At the r2SCAN with semicore states level, an O atom (bonded to 3 In and 1 Ga at 1.93 to 2.25 Å) in amorphous In-Ga oxide (In:Ga = 2:1) (defect-free, quenched sample 4) (remark: such values missed their lab check; a learned potential made the glass) shows a ¹⁷O quadrupole coupling constant (C_Q) of 2.33 MHz. According to HSE06 on r2SCAN geometries, an O atom (bonded to 3 In and 1 Zn; 3.60 Å from the defect) at interstitial H (charge +1; as a hydroxyl; nearest metals Zn at 2.5 Å, In at 2.6 Å, In at 2.6 Å, Zn at 2.7 Å and In at 2.8 Å) in amorphous In-Zn-O with In:Zn = 2:1 (remark: such values missed their lab check; a learned potential made the glass) has a ¹⁷O quadrupole coupling constant (C_Q) of 2.93 MHz. At the r2SCAN with semicore states level, an O atom (bonded to 1 In and 2 Ga at 1.82 to 2.08 Å) (the higher in coupling of 2 such) in amorphous In-Ga oxide (In:Ga = 1:5) (defect-free, quenched sample 5) (remark: such values missed their lab check; a learned potential made the glass) shows a ¹⁷O quadrupole coupling constant (C_Q) of 5.30 MHz. According to HSE06 on r2SCAN geometries, an O atom (bonded to 1 Ga and 2 Zn; 3.52 Å from the defect) at an O vacancy (charge 0; the missing O was bonded to 2 Ga and 1 Zn; nearest metals Ga at 1.4 Å, Zn at 1.9 Å, Ga at 2.0 Å, Ga at 3.3 Å and Ga at 3.4 Å) in amorphous Ga-Zn-O with Ga:Zn = 1:1 (remark: such values missed their lab check; a learned potential made the glass) has a ¹⁷O quadrupole coupling constant (C_Q) of 5.38 MHz.